MACE-MPA-0 (machine-learned potential) run on Ir₈Co (space group I4/mmm), neutral Ir-site vacancy (next to 2 Co and 10 Ir), 27-atom supercell, Ir-rich conditions finished: ΔEf = 2.13 eV